Calculated properties

Compound	Symmetry	Case	Method	Remark	Result
gas-phase oxidative addition of NH3 to Cu(acac) giving CuH(acac)(NH2)	-	acac: acetylacetonate	transition-state theory with Eckart tunneling on ωB97M-V//ωB97X-D3(BJ)	this method missed its lab check on rates; needs a change of spin, so may be far slower; may be far slower at low pressure; a path in another spin may be far faster	log10 of the high-pressure-limit rate constant (cm³ molecule⁻¹ s⁻¹) for the triplet pathway at 100 °C -48.1; log10 of the high-pressure-limit rate constant (cm³ molecule⁻¹ s⁻¹) for the triplet pathway at 200 °C -40.7; log10 of the high-pressure-limit rate constant (cm³ molecule⁻¹ s⁻¹) for the triplet pathway at 300 °C -35.8; log10 of the high-pressure-limit rate constant (cm³ molecule⁻¹ s⁻¹) for the triplet pathway at 400 °C -32.2
hydroxylated α-Al2O3(0001) with a bridging OH density of 15.3 nm⁻²	-	band of the Mo-F stretch of F bonded to Mo (mixed with the Al-O stretch of OH bonded to two Al; the lower in wavenumber of 2 such; one mode per cell) at the reacting site before the step O-H* + O-MoF5* → (O)2MoF4* + HF (earlier: MoF6 binds at O-H and loses F as HF), cell area 1.4 nm²	r2SCAN+rVV10	less sure, as it couples to atoms that were held	share of the assigned vibration in the band 51 %
a-CaMgSi2O6	-	one Ar atom, energetically preferred site in one glass model, centered 1.71 Å from the nearest atom of the unperturbed network, closest approach Ar–O at 2.68 Å	rev-vdW-DF2 on r2SCAN+rVV10 geometries	not checked against measurements; a learned potential made the glass; bonds of the glass change	solution energy (relative to the free gas, negative if bound) 0.90 eV
near-interface V_N–H defect in the Al2SiO5/GaN(0001) stack	-	Al2SiO5/GaN interface 1, gallium-polar (0001) orientation of the GaN, 1.5 Å into the GaN	HISS	one site in one model; shallow levels aren't counted; the passivant doesn't stay bonded at the defect; includes a wider rearrangement of the stack; its depth differs with its charge	preferred charge state in the p-type limit (Fermi level at the GaN VBM) 4 e; lowest-energy charge state with the Fermi level at the GaN CBM 0.00 e
x = 1.75 composition of a-SiOₓ modeled by Si40O70	-	reaction Si-Si + HBr → Si-Br + H-Si of one molecule with one Si-Si bond, one 2.32 Å bond screened for low saddle-point energy, nearest neighbours 3 O plus 1 Si for the attacked Si and 3 O plus 1 Si for the leaving Si, whose remaining bonds lie 104°, 114° and 115° from this one	rev-vdW-DF2 on r2SCAN+rVV10 geometries	not checked against measurements; the glass is a bond-switching model	energy of the pre-reaction complex relative to the gas-phase molecule and the bare glass -0.34 eV
α-quartz GeO2	-	N(O)-Y(Ge) associate, charge 0, spin 1, about C1 symmetry, nucleus: Ge with 3 O at 1.74 Å and 1 N at 1.87 Å, 1.87 Å from the atom with the most spin	HSE06	the isotropic part lacks core polarization	isotropic component of the germanium-73 hyperfine tensor 21.3 MHz; anisotropic ⁷³Ge hyperfine coupling constant b (A∥ = a + 2b) 0.60 MHz
amorphous In-Ga-Zn-O (In:Ga:Zn = 3:2:1)	-	In atom (bonded to 5 O; 3.55 Å from the defect) at an O vacancy (charge +2; the missing O was bonded to 1 In and 2 Ga; nearest metals Ga at 1.7 Å, In at 2.3 Å, Ga at 2.9 Å, Ga at 3.0 Å and In at 3.5 Å)	HSE06 on r2SCAN geometries	such values missed their lab check, which had only other elements; a learned potential made the glass	C_Q(¹¹⁵In) -317 MHz
monoclinic HfO2	P21/c	F on O's site next to La on Hf's site, in its lowest form at each charge	HSE06	its two charges lie on unlike sites or axes; not checked against measurements	trap level Et − Ev (+1/0) 0.53 eV; rate of change with pressure of ET − EV for the (+1/0) level 4 meV/GPa; ∂(E_CBM − ε(+1/0))/∂P -3 meV/GPa
Pb at the Σ5 (310)[001] symmetric tilt grain boundary in bcc Mo	-	one solute atom per 0.78 nm²	RPBE	only its sign in r2SCAN was checked against measurements	Rice-Wang change in work of separation per solute atom, solute at its most stable site on either fracture surface (negative if embrittling) -2.96 eV
monoclinic ZrO2	P21/c	La on Zr's site next to interstitial H, charge -1, spin 1/2, about C1 symmetry, nucleus: Zr with 7 O at 2.09 to 2.27 Å, 3.32 Å from the atom with the most spin	r2SCAN on HSE06 geometries	not checked against measurements; this charge is never the stable one; the sign means little, as η is near 1	CQ(⁹¹Zr) -18.7 MHz
the gas-phase dissociation SbCl2(OtBu) → SbCl(OtBu) + Cl	-	-	r2SCAN-D4//ωB97X-D3(BJ)	not checked against measurements	ΔE_diss(0 K) 3.52 eV
single cobalt atom on the (10-10) face of ruthenium	-	-	PBEsol	the same calculation in r2SCAN+rVV10 missed its lab check on metal adatoms	Ead, free-atom reference (negative for exothermic adsorption) -5.210 eV
amorphous In-Ga-Zn-O (In:Ga:Zn = 2:3:1)	-	O atom (bonded to 2 In and 1 Ga; 3.63 Å from the defect) at an O vacancy with one H 2.5 Å away (charge -1; as H on metal; the missing O was bonded to 2 In, 1 Ga and 1 Zn; the metals nearest to the vacant site are In at 1.6 Å, Ga at 1.7 Å, Zn at 2.3 Å, In at 2.6 Å and In at 3.5 Å)	r2SCAN	not checked against measurements; a learned potential made the glass; metals trap two of the electrons, and in HSE06 such forms are almost never as stable as charge +1; without the cell's charged background, about 0.2 eV higher per unit of positive charge; with the core hole its sign may differ	initial-state chemical shift of the O 1s binding energy from its mean in the defect-free film 0.09 eV; initial-state ΔBE(O 1s) vs. the same atom without the defect 0.03 eV
amorphous Ga2O3	-	Ga atom (neighbours O at 1.83, 1.86 and 1.87 Å; H at 1.63 Å; nearest metal Ga at 3.09 Å; 1.63 Å from the defect) at interstitial H (charge -1; as H on metal; nearest metals Ga at 1.6 Å, Ga at 1.8 Å, Ga at 3.3 Å, Ga at 3.3 Å and Ga at 3.4 Å)	r2SCAN ΔSCF	not checked against measurements; a learned potential made the glass; usually not the lowest form at this charge; without the cell's charged background, about 0.2 eV higher per unit of positive charge	EB(Ga 2p) − ⟨EB(Ga 2p, defect-free film)⟩ 0.01 eV
vacuum-separated ZrO2 (001) slab containing 6 cation planes and constructed from the non-centrosymmetric orthorhombic structure (space group Pca2_1)	-	polar axis c, 1×2 cell, 2 OH⁻ on the positive face and 2 H⁺ on the negative face, co-doped with 1 Ta for Zr and 1 N for O per 53 Å² cell, dopants in the outermost cation layer at the positive face	r2SCAN+rVV10	not checked against measurements; includes a lasting rearrangement of the host	dissolution energy of monoclinic TaON in the host, releasing monoclinic ZrO2 -0.637 eV per Ta
sphalerite (ZnS)	-	Ag(Zn)-V(Zn) associate, most stable configuration of each charge state	HSEsol	not checked against measurements	lowest eigenvalue of the elastic dipole tensor in charge state -1, with the Fermi level at the VBM (positive for lattice expansion) -5.3 eV; second-largest principal value of the elastic dipole tensor Pij at q = -1 with the Fermi level at the valence band edge (positive sign for expansion) 3.3 eV; largest principal value of the elastic dipole tensor in charge state -1 with the Fermi level at the VBM (positive for lattice expansion) 4.2 eV
amorphous InZnO_x (In/Zn = 2/1)	-	O atom (bonded to 4 In; 3.28 Å from the defect) at an O vacancy (charge +2; the missing O was bonded to 2 In and 1 Zn; nearest metals Zn at 1.5 Å, In at 2.1 Å, Zn at 2.7 Å, In at 2.9 Å and Zn at 3.1 Å)	LAK on r2SCAN geometries	such values missed their lab check; a learned potential made the glass	oxygen-17 quadrupolar coupling C_Q -1.89 MHz
OH-terminated α-cristobalite SiO2(101) with 4.9 single Si-OH groups per nm²	-	band of the scissor of CH2 bonded to C and O (one mode per cell) at the reacting site after the step O-H* + SiMe3(OEt) → O-SiMe2(OEt)* + CH4, cell area 1.6 nm²	PBEsol	not checked against measurements; the product may have lower forms; rough, from few k-points	in-plane IR intensity per cell (x + y) 1.7 km/mol
reaction AlCpI* → AlI* + (Cp)* on Al-terminated D023-ZrAl3(110)	-	-	rev-vdW-DF2	-	length of the breaking Al-C bond in the transition state 2.61 Å; absolute value of the transition-state imaginary frequency, frozen slab 24 1/cm; q_ads(TS), net Bader charge -0.95 e; E_ZPE(TS) − E_ZPE(IS) -0.03 eV
β-Si3N4	-	C(Si)-Hf(Si) associate, charge -1, spin 1/2, about Cs symmetry, nucleus: Hf with 5 N at 2.01 to 2.30 Å, part of the defect, 2.97 Å from the atom with the most spin	DD-PBE0 on HSE06 geometries	the isotropic part lacks core polarization	Hf-177 isotropic HFCC 52.6 MHz; axial part (A∥ − A_iso)/2 of the ¹⁷⁷Hf hyperfine tensor -0.83 MHz
interstitial B near the interface of HfO2/SiO2 on Si(001) (model 2)	-	0.0 Å into the amorphous SiO2 from interface 3, the second interface of SiO2 with HfO2, bonded to 2 O at charge +3, bonded to 2 Hf + 1 O at charge -1	HSE06	one site in one model; its depth differs with its charge	net spin magnetic moment in charge state +2 1 Bohr magnetons; d_min of the B atom (bond to O, q = +2) 1.350 Å; partial charge of the boron atom from intrinsic atomic orbitals, charge state +2 0.47 e; max. Hirshfeld spin per atom (B, q = +2) 0.73 Bohr magnetons
O vacancy in the near-interface region of amorphous Al2O3 on a single MoS2 layer	-	3.7 Å deep in amorphous Al2O3 from interface 1, site coordinated to 3 Al, EF = 0 measured from the VBM of 1L MoS2, molecular O2 reference	HISS	one site in one model; includes a wider rearrangement of the stack; the defect moves or rebonds away from this site; not converged with the cell's size; a lower structure may be missing; not checked against measurements	ΔEf, charge state +2 0.25 eV
Pd2Si	P-62m	interstitial Au	RPBE on r2SCAN geometries	not checked against measurements	solution energy of Au relative to bulk Au 0.62 eV
4H-SiC	P63mc	Sc on Si's site next to Si on C's site, in its lowest form at each charge	HSE06	its two charges lie on unlike sites or axes; one charge is only metastable; not checked against measurements	trap level Et − Ev (+1/0) 0.90 eV; rate of change with pressure of ET − EV for the (+1/0) level 32 meV/GPa; ∂(E_CBM − ε(+1/0))/∂P -30 meV/GPa